Calculated properties

Formula	Space group	Functional	Volume [Å³/atom]
PrCo2Al8	Pbam	r2SCAN	16.1
K3NaAm2O6	C2/c	r2SCAN	16.2
Ti5GaAs2	I4/mcm	r2SCAN	15.7
VCr2Pt8	Immm	r2SCAN	15.4